Within rev-vdW-DF2, the reaction Ta(Cp)* → Ta* + (Cp)* on Si-terminated TaSi2(10-12) (remark: the saddle has no imaginary mode on a rigid slab; DFT didn't follow the whole path) is found to have a Ta-C bond length in the transition state (breaking bond) of 2.45 Å, a transition-state net Bader charge of the adsorbate of 0.41 e and a ΔE_ZPE‡ for the forward reaction of -0.06 eV.
Within rev-vdW-DF2, the reaction Ta(CH3CH(CH2)CH3)(CH3)3Cl* + H* → Ta(CH3)3Cl* + CH3CH(CH3)CH3* on Al-terminated Al3Ta(110) is found to have a Ta-C bond length in the transition state (breaking bond) of 2.60 Å, a length of the forming C-H bond in the transition state of 1.51 Å, an imaginary frequency of the transition state (magnitude, rigid slab) of 959 cm-1, a transition-state net Bader charge of the adsorbate of -1.88 e and a ΔE_ZPE‡ for the forward reaction of 0.02 eV.
the reaction Ta(CH3)2(NH3)Cl2* → Ta(CH3)(NH3)Cl2* + CH3* on N-terminated ε-TaN(10-11) was studied in rev-vdW-DF2, where its Ta-C bond length in the transition state (breaking bond) equals 3.29 Å, its imaginary frequency of the transition state (magnitude, rigid slab) equals 142 cm-1, its transition-state net Bader charge of the adsorbate equals -0.51 e and its ΔE_ZPE‡ for the forward reaction equals -0.03 eV.